With r2SCAN+rVV10, we obtain for polar orthorhombic (Pca21) HfO2 with Sn on 6.25% of the cation sites (stress-free, one quasi-random Hf30Sn2O64 cell, uniform polarization reversal with the polar and spacer layers swapping roles) a mean anion displacement relative to the cations of 0.562 Å and an effective anion charge averaged over the switching path of -1.94 e. With PBE0-D3(BJ), we obtain for the gas-phase reaction TaMe4 → TaMe3 + Me a Ta-C bond length to the leaving ligand in the reactant of 2.139 Å, a summed Wiberg-Mayer bond order to the departing ligand of 0.92, a compliance-based force constant of the bond that breaks of 219 N/m, a Bader charge of the leaving ligand in the reactant of -0.52 e and an electronic bond dissociation energy without fragment relaxation of 391 kJ/mol. With DFT-r2SCAN, we obtain for an In atom (bonded to 6 O; 3.57 Å from the defect) at an O vacancy (charge +2; the missing O was bonded to 3 In and 1 Ga; nearest metals Ga at 2.1 Å, In at 2.5 Å, In at 2.5 Å, In at 2.7 Å and In at 3.3 Å) in amorphous 3:1:1 indium-gallium-zinc oxide (remark: not checked against measurements; a learned potential made the glass; without the cell's charged background, about 0.2 eV higher per unit of positive charge; with the core hole its sign may differ) an initial-state In 1s core-level shift (CLS) from the mean In binding energy in the defect-free film of 0.04 eV and an initial-state indium 1s core-electron binding energy minus that of the same atom without the defect of 0.07 eV. Calculations on a Ti(Ga) center in ZnInGaO4 (space group R3m) (ordered model, charge +1, no free-carrier scattering, 1e20 defects/cm³, averaged over directions) with r2SCAN + T-matrix and Boltzmann transport (remark: this method missed its lab check on dopants that give free carriers; the real, disordered material conducts heat much less well) yield a lattice thermal conductivity κL at 300 K in the mass-only approximation for defect scattering of 24.6 W/(m·K). With DFT-r2SCAN, we obtain for a P(O) center in beta-Ga2O3 (space group C2/m) (threefold (two tetrahedral Ga neighbors) O site, charge -1, P relaxed off the site) an off-center displacement of P of 0.58 Å. Calculations on B atom transfer from adsorbed BBB to the Al-terminated RuAl(100) surface, leaving B2* with RPBE//rev-vdW-DF2 (remark: the saddle has no imaginary mode on a rigid slab) yield an activation energy from the adsorbed reactant of 1.96 eV. Calculations on polar orthorhombic (Pca21) HfO2 with Sr on 3.12% of the cation sites and compensating vacancies on 1.56% of the O sites ((111) film at 0% biaxial strain, one quasi-random Hf31SrO63 cell) with DFT (LDA) (remark: not checked against measurements) yield a ⟨ε^S⟩, static relative permittivity of 21.2, a clamped out-of-plane dielectric constant of the film (static) of 21.5, a one third of the trace of the optical dielectric tensor of 5.10, a long-axis (a) static dielectric constant, strain-clamped of 19.1, a static dielectric tensor component ε22 at constant strain of 22.8 and a static dielectric constant along the polar c axis at fixed strain of 21.6. Calculations on the gas-phase dissociative electron attachment e⁻ + Fe(C4H6)(CO)2 → Fe(CO)2⁻ + 1,3-C4H6 (ligand: butadiene) with r2SCAN-D4//ωB97X-D3(BJ) (remark: not checked against measurements; a ground state's spin is unsure) yield a thermochemical onset at 0 K of 1.41 eV. Calculations on the reaction O-SiH2I* + H2O + H2O → O-SiH2(OH)* + HI + H2O (co-reactant's ligand exchange; following O-H* + SiH2I2 → O-SiH2I* + HI; the grafted Si is bonded to one O of the surface) on α-cristobalite SiO2(101) with single silanols (one OH per surface Si) at 4.9 per nm² (1.63 nm² cell) with transition-state theory on HSE06-D3(BJ)//r2SCAN+rVV10 (remark: r2SCAN+rVV10 missed its lab check on barriers; a higher saddle may lie on the way; the products lie above the transition state) yield a log10 k (s⁻¹) for barrier crossing starting from an intermediate, 100 °C of 4.5, a log10 k (s⁻¹) for barrier crossing starting from an intermediate, 200 °C of 6.5, a log10 k (s⁻¹) for barrier crossing starting from an intermediate, 300 °C of 7.9 and a log10 k (s⁻¹) for barrier crossing starting from an intermediate, 400 °C of 8.8. With RPBE//rev-vdW-DF2, we obtain for the reaction Ni(dmap)2(g) + 2 SiH2I2(g) → NiSi2(s) + 2 CH3N(CH3)CH2C(CH3)O(g) + H2(g) + 4 HI(g) (dmap: 1-dimethylamino-2-propoxide) (remark: this method missed its lab check, putting depositions too far uphill) an electronic energy of reaction of 1.66 eV, a free energy change of the reaction at 200 °C, 1 bar of each gas of -1.81 eV, a free energy change of the reaction at 300 °C, 1 bar of each gas of -2.43 eV and a free energy change of the reaction at 400 °C, 1 bar of each gas of -3.05 eV. With DFT-r2SCAN, we obtain for an O atom (bonded to 2 In and 1 Ga; 3.41 Å from the defect) at interstitial H (charge -1; as H on metal; nearest metals Ga at 1.5 Å, Ga at 3.0 Å, In at 3.0 Å, Ga at 3.1 Å and Ga at 3.2 Å) in amorphous In-Ga-O with In:Ga = 3:1 (remark: not checked against measurements; a learned potential made the glass; usually not the lowest form at this charge; without the cell's charged background, about 0.2 eV higher per unit of positive charge; with the core hole its sign may differ) an initial-state O 1s core-level shift (CLS) from the mean O binding energy in the defect-free film of -0.14 eV and an initial-state oxygen 1s core-electron binding energy minus that of the same atom without the defect of -0.05 eV. With PBE0-D3(BJ)//ωB97X-D3(BJ), we obtain for the gas-phase dissociative electron attachment e⁻ + ScCl2(NHMe) → ScCl(NHMe) + Cl⁻ (remark: not checked against measurements) a thermochemical onset at 0 K of 1.81 eV. Calculations on solid Si12H12O18 (SMILES O1[SiH]2O[SiH]3O[SiH]4O[SiH]1O[SiH]1O[SiH](O2)O[SiH]2O[SiH]5O[SiH](O[SiH](O2)O3)O[SiH](O[SiH](O5)O1)O4) (molecular crystal, space group Pbca, 8 formula units per primitive cell) with rev-vdW-DF2 (remark: this method missed its lab check on differences between like compounds; this functional's sublimation energies depend on the pseudopotentials) yield a magnitude of the static lattice energy (vibrations neglected) of 138.4 kJ/mol, a ΔH_sub(298 K) estimated as ΔE_static − 2RT of 133.4 kJ/mol, a crystal dissociation energy into unrelaxed monomers of 144.5 kJ/mol and a ΔE_relax (isolated molecule, crystal geometry → optimized geometry) of -6.1 kJ/mol. Calculations on the reaction Si-O + HF → Si-F + H-O of one molecule with one Si-O bond in amorphous SiOCN with 11% H (modelled as Si40O40N18C10H14) (at one 1.62 Å bond picked as typical, with the attacked Si bonded to 3 O and 1 N, and the leaving O to 2 Si at an angle of 120° to the bond) with r2SCAN+rVV10 (remark: not checked against measurements; the glass is a bond-switching model) yield an insertion energy of the intact molecule from the gas phase to a site beside the bond in the empty glass of -0.50 eV. With DFT-r2SCAN, we obtain for La2RhSi3 (space group P6/mmm) (r2SCAN structure) a G/A (ballistic) across (0001) of 0.262 ×10¹⁵ S/m², a G/A (ballistic) across (10-10) of 0.215 ×10¹⁵ S/m², a G/A (ballistic) across (11-20) of 0.219 ×10¹⁵ S/m² and a G/A (ballistic) across (10-11) of 0.261 ×10¹⁵ S/m². Calculations on dissociative ionization of gaseous BClI into BCl + I⁺ + 2 e⁻ by electron impact with B2GP-PLYP-D3(BJ)//ωB97X-D3(BJ) (remark: not checked against measurements) yield a thermochemical onset at 0 K of 12.23 eV.